Simulation summary

Formula; Case; Functional; Remark; Result
bare Mo(110) surface; "reaction MoO2Cl2 → MoO2Cl* + Cl* at a full inhibitor layer of butylphosphonic acid (bound by BuPO3H2 → PC4H10O3* + ½ H2; 5.9 per nm²), less one molecule per cell,, 1.54 nm² cell"; optB88-vdW//r²SCAN+rVV10; "not checked against measurements; the reference layer relaxed to a lower form; the top may be a constrained point on the way into the layer"; transition-state energy (relative to the separated reactants) 0.66 eV
a-InGaZnO (In:Ga:Zn = 1:1:2); "In atom (neighbours O at 2.13, 2.17, 2.17, 2.18, 2.21 and 2.31 Å; nearest metal Zn at 3.01 Å; 3.83 Å from the defect) at interstitial H (charge 0; as H on metal; nearest metals Zn at 1.7 Å, Zn at 2.0 Å, Ga at 2.6 Å, Ga at 3.3 Å and In at 3.3 Å)"; LAK on r²SCAN geometries; "a learned potential made the glass; the structure isn't a minimum in HSE06; the isotropic part lacks core polarization; this form is never the stable one in HSE06"; "isotropic ¹¹⁵In hyperfine coupling -94.4 MHz; principal ¹¹⁵In hyperfine value (smallest in size) -93.7 MHz; principal ¹¹⁵In hyperfine value (middle in size) -94.0 MHz; principal ¹¹⁵In hyperfine value (largest in size) -95.6 MHz"